formula & symmetry & case & functional & remark & result & experimental value \\
\hline
H2CoSO5 & C2/c & - & HSE & - & computed maximum gap around the Fermi energy 4.774 eV; computed energy separation between the highest filled and lowest empty states 4.774 eV; largest local magnetic moment (spin contribution) 2.756 Bohr magnetons & - \\
calcium orthostannate (Ca2SnO4) & Pbam & strontium substitutional on calcium, substituted fraction x = 1/8 & MS1 & doubtful: it includes the strain energy of another functional's geometry & substitution energy 0.6 eV & - \\
LN-type zinc metastannate & - & - & AM05 & - & computed maximum gap around the Fermi energy 1.356 eV; computed energy separation between the highest filled and lowest empty states 1.356 eV & band gap = 3.4 eV \\
hafnium triselenide (HfSe3) & P21/m & - & r2SCAN+D3(BJ) & - & Voigt–Reuss–Hill shear modulus 24.37 GPa; Young's modulus E in the Hill approximation 60.44 GPa; Poisson's ratio (Hill) 0.240 & - \\
CrIr2 & P-62m & (10-10) surface, 12.4 Å film & PBEsol+DMFT & - & highest long-lived on-site d-electron moment in the paramagnetic (PM) phase 2.879 Bohr magnetons; maximum instantaneous local moment of a d shell 3.326 Bohr magnetons & - \\
In3GaPAs3 & P1 & - & r²SCAN & - & cell volume per atom 26 Å³/atom & - \\
SrRu2Ge2 & Fddd & - & r²SCAN & - & computed E_g 0.0 eV & - \\
Pd8Cu3 & C2/m & - & r²SCAN & - & cell volume per atom 14 Å³/atom & - \\
W5S7Se3 & Cm & - & rVV10 & doubtful & average electron effective mass 0.59 mₑ & - \\
CaBi2TiO6 & R3 & - & HSE & - & computed maximum gap around the Fermi energy 4.192 eV; computed energy separation between the highest filled and lowest empty states 4.192 eV & - \\
HfZrPd4In2 & P-6m2 & neutral zirconium self-interstitial, supercell of 32 atoms & r²SCAN & - & maximum host-atom displacement 0.704 angstrom & - \\
CsCeCuS3 & Cmcm & praseodymium substitutional on cerium, substituted fraction x = 1/6 & GGA-PBEsol & - & substitution energy 0.2 eV & - \\